DFT results

Calculations on a thin (001)-oriented layer of NiSi (nickel monosilicide) (thickness ≈ 11 Å, Pt substituted for the outermost Ni) with DFT (PBE) yield a DOS within ~0.2 eV of E_F of 0.325 states/eV per atom. With optB88-vdW, we obtain for neutral C in an interstitial position (C_i) in epsilon-triiron nitride (24-site supercell) a DOS within ~0.4 eV of E_F of 0.920 states/eV per atom, a degree of spin polarisation around E_F of -41.49 %, a net spin magnetization integrated over the cell of 31.54 Bohr magnetons and a maximum atom-resolved spin moment of 2.010 Bohr magnetons.